First-principles data

compound; symmetry; theory; result
KInTe2; I4/mcm; hybrid DFT (HSE06); "calculated smallest direct band-gap energy Eg,dir 2.02 eV; calculated SOC-corrected band gap 1.61 eV"
ordered In0.5Al0.5Sb; P-4m2; the study of doping limits (r2SCAN, against HSE06's band edges); "EC − EF at the n-type doping limit -0.22 eV; p-type doping limit relative to the valence band maximum -0.52 eV"
Zn3BeS4; I-42m; r2SCAN+U, scaled to measurement; Mn²⁺ luminescence energy from r2SCAN+U 2.06 eV
ordered CdSnSb1.5P0.5; C2; r2SCANh; "calculated smallest direct band-gap energy Eg,dir 0.45 eV; crystal density 5.56 g/cm^3; energy relative to the most stable decomposition products 19 meV atom⁻¹"
Sr2AuP; P21/m; G0W0 with spin-orbit coupling; calculated bandgap 1.4 eV
L10 PtCd (110); -; DFT (r2SCAN); surface energy σ 1.3 J m-2
AgInTeS; I212121; hybrid DFT (HSE06); "calculated smallest direct band-gap energy Eg,dir 1.16 eV; calculated SOC-corrected band gap 1.01 eV; crystal density 5.44 g/cm^3; energy relative to the most stable decomposition products 32 meV atom⁻¹"
PdIn2; Fm-3m; hybrid DFT (HSE06); calculated bandgap 0.0 eV
Ca2IrO4 (10-10); P-62m; DFT (r2SCAN); meta-GGA (r2SCAN) adsorption energy for *H -1.35 eV
Rb2Cd2O3; P21/c; DFT (r2SCAN); compression modulus 57 GPa
mullite-type YMn2O5; -; DFT (r2SCAN); magnetic moment 0.0 Bohr magnetons per atom
Ti3AsN; Cmcm; DFT-PBEsol; "crystal density 5.97 g/cm^3; energy relative to the most stable decomposition products -44 meV atom⁻¹; DOS at EF 0.47 per eV per atom"